Hf2IrPd [Fm-3m] by r²SCAN → L* (CIELAB colour) 75, a* coordinate in CIELAB color space 9, b* value 31, colour coordinate C* (CIELAB) 33
ZrRhIrCu [Pmmm] by r²SCAN → L* (CIELAB colour) 81, a* coordinate in CIELAB color space 1, b* value -2, colour coordinate C* (CIELAB) 2
La3Rh4Sb4 [Immm] by r²SCAN → L* (CIELAB colour) 74, a* coordinate in CIELAB color space 3, b* value 0.00, colour coordinate C* (CIELAB) 3
Rh5Ir [Amm2] by r²SCAN → L* (CIELAB colour) 90, a* coordinate in CIELAB color space 0.00, b* value 2, colour coordinate C* (CIELAB) 2
FeRuSi2 [P4/mmm] by r²SCAN → L* (CIELAB colour) 72, a* coordinate in CIELAB color space -2, b* value 0.00, colour coordinate C* (CIELAB) 2
CaNi2Si [R-3m] by r²SCAN → L* (CIELAB colour) 72, a* coordinate in CIELAB color space 9, b* value -4, colour coordinate C* (CIELAB) 10
Sc2Mg2Au3 [R-3m] by r²SCAN → L* (CIELAB colour) 80, a* coordinate in CIELAB color space 6, b* value 2, colour coordinate C* (CIELAB) 6
SrPdZn2Al [Imm2] by r²SCAN → L* (CIELAB colour) 91, a* coordinate in CIELAB color space -1, b* value 6, colour coordinate C* (CIELAB) 7
ScHfCu4 [F-43m] by r²SCAN → L* (CIELAB colour) 77, a* coordinate in CIELAB color space -3, b* value 3, colour coordinate C* (CIELAB) 4
Sc2RhAl [Fm-3m] by r²SCAN → L* (CIELAB colour) 62, a* coordinate in CIELAB color space 3, b* value -12, colour coordinate C* (CIELAB) 13
BaPtSn [C2/m] by r²SCAN → L* (CIELAB colour) 72, a* coordinate in CIELAB color space 1, b* value 8, colour coordinate C* (CIELAB) 8
Ba2PtZn6 [P-3m1] by r²SCAN → L* (CIELAB colour) 84, a* coordinate in CIELAB color space -2, b* value 4, colour coordinate C* (CIELAB) 5
Ba2Pt [P42/mnm] by r²SCAN → L* (CIELAB colour) 72, a* coordinate in CIELAB color space 2, b* value 35, colour coordinate C* (CIELAB) 35
Ti2Rh6B [Fm-3m] by r²SCAN → L* (CIELAB colour) 83, a* coordinate in CIELAB color space 1, b* value -6, colour coordinate C* (CIELAB) 6
Mg5Pt4Au [P4/mmm] by r²SCAN → L* (CIELAB colour) 86, a* coordinate in CIELAB color space 0.00, b* value 3, colour coordinate C* (CIELAB) 3
SrMg9Al3 [C2/m] by r²SCAN → L* (CIELAB colour) 92, a* coordinate in CIELAB color space 0.00, b* value 0.00, colour coordinate C* (CIELAB) 0.00